DFT results

The reaction O-H* + SiMe3(OMe) + NH3 → O-SiMe3* + MeOH + NH3 (first ligand exchange) on hydroxylated α-cristobalite SiO2(101) with 4.9 single silanols per nm² (1.63 nm² slab cell) was studied in r²SCAN+rVV10 (remark: the saddle covers only a later part of the step), where its transition-state Bader charge of the reacting Si atom equals 3.07 e and its transition-state Bader charge of the reacting N atom equals -1.10 e.